DFT results

- CdZnBe3S5 (space group P1, triclinic): r²SCAN+rVV10 volumetric mass density 3.55 g/cm3, signed distance to the hull of all other phases (positive above) 35 meV atom⁻¹, E_coh 4.06 eV atom⁻¹
- CuAsSe (space group Pbcn): r2SCAN volumetric mass density 5.62 g/cm3, signed distance to the hull of all other phases (positive above) -30 meV atom⁻¹, E_coh 3.27 eV atom⁻¹ [lab value: density = 5.5 g/cm³ (single crystal, measured density)]
- HfTaMo2C4 (space group Pnnm, orthorhombic): r2SCAN volumetric mass density 11.38 g/cm3, signed distance to the hull of all other phases (positive above) 76 meV atom⁻¹, E_coh 7.47 eV atom⁻¹, DOS at EF 0.28 per eV per atom
- K4SiSe2S2 (space group P2_12_12, orthorhombic): r²SCAN+rVV10 volumetric mass density 2.50 g/cm3, signed distance to the hull of all other phases (positive above) 70 meV atom⁻¹, E_coh 3.49 eV atom⁻¹
- InNbO3 (space group R-3, rhombohedral): r²SCAN+rVV10 volumetric mass density 5.05 g/cm3, signed distance to the hull of all other phases (positive above) 87 meV atom⁻¹, E_coh 5.90 eV atom⁻¹
- Bi2Nb3S6 (space group P6_3/mcm, hexagonal): r2SCAN volumetric mass density 5.87 g/cm3, signed distance to the hull of all other phases (positive above) -39 meV atom⁻¹, E_coh 4.84 eV atom⁻¹, DOS at EF 0.34 per eV per atom
- Ba2HfO4 (space group I4/mmm, tetragonal): r²SCAN+rVV10 volumetric mass density 7.42 g/cm3, signed distance to the hull of all other phases (positive above) -9 meV atom⁻¹, E_coh 6.71 eV atom⁻¹
- LuHfTaN4 (space group P2_1/c, monoclinic): r2SCAN volumetric mass density 11.86 g/cm3, E_coh 7.13 eV atom⁻¹
- Er2Au (space group Pnma, orthorhombic): r2SCAN volumetric mass density 11.74 g/cm3, signed distance to the hull of all other phases (positive above) -57 meV atom⁻¹, DOS at EF 0.79 per eV per atom
- YThBeAl2Si3 (space group P6_3mc, hexagonal): r2SCAN volumetric mass density 4.97 g/cm3, signed distance to the hull of all other phases (positive above) 35 meV atom⁻¹, E_coh 4.87 eV atom⁻¹, DOS at EF 0.37 per eV per atom
- ordered Ta0.5Nb0.5Ru3 (space group Fm-3m, cubic): revTPSS volumetric mass density 12.73 g/cm3, DOS at EF 1.06 per eV per atom
- CsTa8Si2Te8 (space group P4/m, tetragonal), non-spin-polarized: r²SCAN+rVV10 volumetric mass density 8.60 g/cm3, E_coh 5.78 eV atom⁻¹, DOS at EF 0.131 per eV per atom
- YAlBr6 (space group P-1, triclinic): r2SCAN volumetric mass density 3.03 g/cm3, signed distance to the hull of all other phases (positive above) 6 meV atom⁻¹, E_coh 3.66 eV atom⁻¹
- CaPd2Ga2 (space group Fddd, orthorhombic): r2SCAN volumetric mass density 6.61 g/cm3, signed distance to the hull of all other phases (positive above) 40 meV atom⁻¹, E_coh 3.93 eV atom⁻¹, DOS at EF 0.35 per eV per atom
- CaZnPbAs2 (space group R-3m, rhombohedral): rev-vdW-DF2 volumetric mass density 6.18 g/cm3, signed distance to the hull of all other phases (positive above) 1 meV atom⁻¹
- Gd7AlV8O32 (space group Fmm2, orthorhombic): HSE06 volumetric mass density 5.32 g/cm3, signed distance to the hull of all other phases (positive above) 50 meV atom⁻¹
- Zr15O8 (space group P31m, trigonal): r2SCAN volumetric mass density 6.73 g/cm3, signed distance to the hull of all other phases (positive above) 66 meV atom⁻¹, E_coh 6.70 eV atom⁻¹, DOS at EF 0.33 per eV per atom
- Cr2ZrTe4 (space group P31m, trigonal): r²SCAN+rVV10 volumetric mass density 6.53 g/cm3, signed distance to the hull of all other phases (positive above) 16 meV atom⁻¹, E_coh 4.02 eV atom⁻¹, DOS at EF 0.33 per eV per atom
- LiVO3·H2O (space group P2_1/m, monoclinic): r²SCAN+rVV10 volumetric mass density 2.87 g/cm3, E_coh 4.82 eV atom⁻¹
- Zr2RuPd2Pb2 (space group I4/mmm, tetragonal): r2SCAN volumetric mass density 10.35 g/cm3, signed distance to the hull of all other phases (positive above) 87 meV atom⁻¹, E_coh 5.00 eV atom⁻¹, DOS at EF 0.44 per eV per atom
- LiMg7GeV15O32 (space group P1): r²SCAN+U volumetric mass density 4.26 g/cm3, signed distance to the hull of all other phases (positive above) 2 meV atom⁻¹
- Na14Hg (space group P4_2/mnm, tetragonal): r2SCAN volumetric mass density 1.65 g/cm3, signed distance to the hull of all other phases (positive above) 16 meV atom⁻¹, E_coh 1.06 eV atom⁻¹, DOS at EF 0.46 per eV per atom
- KTi2OTe2 (space group P4/mmm): r²SCAN+rVV10 volumetric mass density 4.84 g/cm3, signed distance to the hull of all other phases (positive above) -36 meV atom⁻¹, E_coh 4.79 eV atom⁻¹, DOS at EF 0.25 per eV per atom
- 1T-silicon ditelluride (space group P-3m1, trigonal): r²SCAN+rVV10 volumetric mass density 5.62 g/cm3, signed distance to the hull of all other phases (positive above) 121 meV atom⁻¹, E_coh 3.24 eV atom⁻¹, DOS at EF 0.49 per eV per atom [lab value: SiTe2 (phase not stated): density = 4.39 g/cm³]